PBEsol predicts that rhombohedral CdHgS2 (space group R3m) (under 4.5 GPa) has a lowest zone-center optical phonon frequency (negative if imaginary) of 15.30 cm-1.
optPBE-vdW predicts that tetragonal InSn (space group P4/mmm) (under uniaxial strain of -2% in the [100] direction) (remark: doubtful: the k-mesh, or the interpolation on it, may be too coarse) has a lowest zone-center optical phonon frequency (negative if imaginary) of 24.93 cm-1.
EAM (force field) predicts that B19 TiPt (space group Pmma) has a lowest zone-center optical phonon frequency (negative if imaginary) of 57.39 cm-1.
r²SCAN predicts that cubic Co3PtN (space group Pm-3m) (+1% equibiaxial strain in (001)) has a lowest zone-center optical phonon frequency (negative if imaginary) of 124.7 cm-1.